Calculated properties

compound	system	theory	remark	net GPC (Ir, 400 °C) [atoms/nm²]
(MeCp)Ir(COD)-based thermal ALD of Ir on the Ir(111) substrate with H₂O as the counter-reactant	doses: 10 Pa for 2 s then 100 Pa for 10 s, with 5 s purges, cod: 1,5-cyclooctadiene	a mean-field microkinetic model on rev-vdW-DF2 (worse than guessing on published processes)	this model missed its lab check; the model has no sink for the precursor's carbon, so any that stays limits growth; self-limited growth, with solid C favoured; the cycles swing, perhaps falsely, and their mean is taken	0.19